Compound & Space group & System & Method & Remark & Result \\
\hline
Mg8N4HF3 & R-3m & - & LC-ωPBE & - & computed band gap Eg 8.52 eV \\
KRbNaIrBr6 & Cm & - & LDA & doubtful: it includes the strain energy of another functional's geometry & Rb2NaIrBr6–K2NaIrBr6 mixing energy (P-3m1 endmembers as reference) 0.243 meV/atom \\
SnHgYb & P6_3mc & (11-20) surface, 4.8 Å slab & r²SCAN & doubtful: it includes the strain energy of another functional's geometry & surface energy γ 0.90 J m-2 \\
ZnCd2SeTe2 & Cmc2_1 & (100) surface, 13.2 Å slab & r²SCAN & - & computed Eg^dir 1.855 eV \\